Computed values

Q: What does HSE12 give for the (001) surface of LaBiO4 [C2/c] (4.1 Å film)?
A: The computed electronic band gap is 2.99 eV.

Task: estimate the HSE06 result for a (100)-oriented surface of Tl2CdGeS4 [I-42m] (11.5 Å film).
Answer: ionisation energy 6.52 eV

Q: What does r²SCAN give for a (110)-oriented surface of platinum dibismuthide (PtBi2) [Pnnm] (8.6 Å film)?
A: The surface formation energy is 0.77 J/m^2.

Task: estimate the BEEF-vdW result for a (010)-oriented surface of NbW3Mo8 [Cmmm] (9.4 Å film).
Answer: density of states within about 0.2 eV of the Fermi energy 0.749 states/eV per atom

Task: estimate the PBEsol result for a (101)-oriented surface of YSc4Pd5 [P4/mmm] (13.0 Å film).
Answer: surface formation energy 1.68 J/m^2

Task: estimate the PBEsol result for the (110) surface of TiTe [Pnma] (9.7 Å film).
Answer: surface formation energy 1.26 J/m^2

Q: What does r2SCAN+rVV10 give for a manganese substitutional on silicon (Mn_Si) in beta-magnesium orthosilicate (1 in 8) (remark: doubtful: the cell isn't fully relaxed)?
A: The total magnetization of the cell is 3 μB and the largest atomic spin magnetic moment is 2.428 μB.

Task: estimate the optB88-vdW result for the neutral oxygen self-interstitial (O_i) in tetragonal SrNbO3 (30-atom cell).
Answer: density of states within about 0.4 eV of the Fermi energy 0.232 states/eV per atom

Task: estimate the r²SCAN result for a titanium substitutional on yttrium (Ti_Y) (site 1 of 2) in hexagonal YGaO3 [P6_3cm] (1 in 6).
Answer: cell length a 5.981 Å, c 11.57 Å, average distance from the dopant site to its 7 nearest neighbors 2.155 Å and ΔV_atom/V_atom -2.759 %

Task: estimate the PBEsol result for a neutral carbon interstitial (C_i) in Ag9In2Bi [P4/mmm] (24-atom cell, from the pure elements).
Answer: energy of formation 3.91 eV

Q: What does r²SCAN give for a neutral Ba vacancy in BaPt2Al2 [P4/nmm] (30-atom cell)?
A: The mean outward NN displacement Δr around the defect is -0.070 Å and the largest displacement magnitude among host-lattice atoms is 0.160 Å.

Q: What does r2SCAN+D3(BJ)-ATM give for BaRu2O6 [Pbam]?
A: The computed electronic band gap is 0.00 eV.

Q: What does r²SCAN give for Mg2La8In [C2/m]?
A: The mean atomic volume is 34.3 Å³/atom.

Q: What does PBEsol give for In8Bi7P [Imm2]?
A: The formation energy is 0.11 eV/atom.

Task: estimate the LDA result for a germanium substitutional on tin (Ge_Sn) in calcium orthostannate (Ca2SnO4) [Pbam] (1 in 8) (remark: doubtful: it includes the strain energy of another functional's geometry).
Answer: substitution energy -0.04 eV

Task: estimate the LDA result for a (110)-oriented surface of MoNi2Al [P4/mmm] (7.6 Å film).
Answer: density of states within about 0.2 eV of the Fermi energy 0.798 states/eV per atom

Q: What does r²SCAN give for Ca substituting for Cd in CdCN2 [R-3m] (1 in 13)?
A: The computed widest gap in the density of states around EF is 2.843 eV and the computed energy gap between occupied and unoccupied states is 2.843 eV.

Q: What does HSE06 give for MnPt2Al [P4/mmm] (remark: not the ground state)?
A: The net magnetic moment μ is 1.15 μB/atom.

Task: estimate the LDA result for potassium hexachloromanganate(IV) (K2MnCl6) [Fm-3m].
Answer: computed electronic band gap 1.04 eV

Q: What does r²SCAN give for HfVZrCrN4 [Pmm2]?
A: The computed electronic band gap is 0.00 eV.

Task: estimate the PBEsol result for the neutral niobium self-interstitial (Nb_i) in Li2BaNb2O7 [I4/mmm] (24-atom cell).
Answer: largest displacement magnitude among host-lattice atoms 2.523 Å

Task: estimate the r2SCAN+D3(BJ)-ATM result for a sulfur substitutional on nitrogen (S_N) (site 2 of 2) in Hf8CN4 [R-3m] (1 in 8) (remark: doubtful: it includes the strain energy of another functional's geometry).
Answer: substitution energy 2.03 eV

Task: estimate the r²SCAN result for a (100)-oriented surface of RhAgTe4 [P2/m] (15.4 Å film).
Answer: mean nearest-neighbor separation 2.666 Å, film thickness (nucleus to nucleus) 13.79 Å and min. internuclear distance 2.603 Å

Q: What does PBEsol+D3 give for a neutral Zn vacancy (site 2 of 3) in Zn6S5Se [P31m] (36-atom cell, from the pure elements) (remark: doubtful: it includes the strain energy of another functional's geometry)?
A: The energy of formation is 4.04 eV.